[OFR2] Be4ZnCd3Se8 (P1) (remark: doubtful: it includes the strain energy of another functional's geometry): formation energy = -0.76 eV per atom
[evGW0@PBEsol] BaVBiO6 (P312): theoretical Eg (direct) = 2.613 eV
[B1WC] CsKRbIrH6 (F-43m): theoretical Eg (direct) = 4.451 eV
[MACE-MPA-0 (machine-learned potential)] Hf2NbIn (P4/mmm): lowest zone-center optical phonon frequency (negative if imaginary) = 78.01 1/cm